{"compound": "gas-phase reaction Y(triaz)3 → Y(triaz)2 + triaz", "system": "triaz: 1,3-diisopropyltriazenido", "method": "a collision-limit estimate on PBE0-D3(BJ)", "remark": "not checked against measurements; the functionals disagree widely", "upper-bound log10 k(p→∞) at 200 °C, with k in s⁻¹": -28.1, "upper-bound log10 k(p→∞) at 300 °C, with k in s⁻¹": -19.0, "upper-bound log10 k(p→∞) at 400 °C, with k in s⁻¹": -12.6}
{"compound": "gas-phase reaction Si2H6 → SiH3 + SiH3", "method": "a collision-limit estimate on ωB97M-V//PBE0-D3(BJ)", "remark": "not checked against measurements", "upper-bound log10 k(p→∞) at 200 °C, with k in s⁻¹": -17.7, "upper-bound log10 k(p→∞) at 300 °C, with k in s⁻¹": -11.5, "upper-bound log10 k(p→∞) at 400 °C, with k in s⁻¹": -7.2}
{"compound": "gas-phase reaction SnMe3(NC4H8) → SnMe3 + NC4H8", "system": "NC4H8: pyrrolidino", "method": "a collision-limit estimate on CCSD(T)//PBE0-D3(BJ)", "remark": "not checked against measurements", "upper-bound log10 k(p→∞) at 200 °C, with k in s⁻¹": -10.6, "upper-bound log10 k(p→∞) at 300 °C, with k in s⁻¹": -5.3, "upper-bound log10 k(p→∞) at 400 °C, with k in s⁻¹": -1.6}
{"compound": "gas-phase reaction AlCpCl2 → AlCl2 + Cp", "method": "a collision-limit estimate on PBE0-D3(BJ)", "remark": "not checked against measurements", "upper-bound log10 k(p→∞) at 200 °C, with k in s⁻¹": -17.0, "upper-bound log10 k(p→∞) at 300 °C, with k in s⁻¹": -10.6, "upper-bound log10 k(p→∞) at 400 °C, with k in s⁻¹": -6.2}
{"compound": "gas-phase reaction SnCl2(OH2) → SnCl2 + H2O", "method": "a collision-limit estimate on r²SCAN-D4//PBE0-D3(BJ)", "remark": "not checked against measurements", "upper-bound log10 k(p→∞) at 200 °C, with k in s⁻¹": 9.4, "upper-bound log10 k(p→∞) at 300 °C, with k in s⁻¹": 10.7, "upper-bound log10 k(p→∞) at 400 °C, with k in s⁻¹": 11.6}
{"compound": "gas-phase reaction [InCl2(OAc)]2 → 2 InCl2(OAc)", "method": "a collision-limit estimate on ωB97M(2)//PBE0-D3(BJ)", "remark": "not checked against measurements", "upper-bound log10 k(p→∞) at 200 °C, with k in s⁻¹": 7.9, "upper-bound log10 k(p→∞) at 300 °C, with k in s⁻¹": 9.9, "upper-bound log10 k(p→∞) at 400 °C, with k in s⁻¹": 11.3}
{"compound": "gas-phase reaction MoCl5(NCO) → MoCl5 + NCO", "method": "a collision-limit estimate on ωB97M(2)//PBE0-D3(BJ)", "remark": "not checked against measurements", "upper-bound log10 k(p→∞) at 200 °C, with k in s⁻¹": 0.2, "upper-bound log10 k(p→∞) at 300 °C, with k in s⁻¹": 3.5, "upper-bound log10 k(p→∞) at 400 °C, with k in s⁻¹": 5.8}
{"compound": "gas-phase reaction SbMe2(iBu) → SbMe2 + iBu", "method": "a collision-limit estimate on PBE0-D3(BJ)", "remark": "not checked against measurements", "upper-bound log10 k(p→∞) at 200 °C, with k in s⁻¹": -5.7, "upper-bound log10 k(p→∞) at 300 °C, with k in s⁻¹": -1.2, "upper-bound log10 k(p→∞) at 400 °C, with k in s⁻¹": 1.9}
{"compound": "the gas-phase reaction MoF4(OH) → MoF4 + OH", "method": "a collision-limit estimate on ωB97M-V//PBE0-D3(BJ)", "remark": "not checked against measurements", "upper-bound log10 k(p→∞) at 200 °C, with k in s⁻¹": -17.5, "upper-bound log10 k(p→∞) at 300 °C, with k in s⁻¹": -11.4, "upper-bound log10 k(p→∞) at 400 °C, with k in s⁻¹": -7.0}
{"compound": "the gas-phase reaction Fe(EtCp)2 → Fe(EtCp) + EtCp", "method": "a collision-limit estimate on r²SCAN-D4//PBE0-D3(BJ)", "remark": "not checked against measurements; a ground state's spin is unsure", "upper-bound log10 k(p→∞) at 200 °C, with k in s⁻¹": -26.7, "upper-bound log10 k(p→∞) at 300 °C, with k in s⁻¹": -18.1, "upper-bound log10 k(p→∞) at 400 °C, with k in s⁻¹": -12.1}
{"compound": "the gas-phase reaction YCp2(NEtMe) → YCp2 + NEtMe", "method": "a collision-limit estimate on ωB97M-V//PBE0-D3(BJ)", "remark": "not checked against measurements", "upper-bound log10 k(p→∞) at 200 °C, with k in s⁻¹": -18.7, "upper-bound log10 k(p→∞) at 300 °C, with k in s⁻¹": -11.9, "upper-bound log10 k(p→∞) at 400 °C, with k in s⁻¹": -7.1}
{"compound": "the gas-phase reaction SiF2 → SiF + F", "method": "a collision-limit estimate on ωB97M-V//PBE0-D3(BJ)", "remark": "not checked against measurements", "upper-bound log10 k(p→∞) at 200 °C, with k in s⁻¹": -54.8, "upper-bound log10 k(p→∞) at 300 °C, with k in s⁻¹": -42.3, "upper-bound log10 k(p→∞) at 400 °C, with k in s⁻¹": -33.5}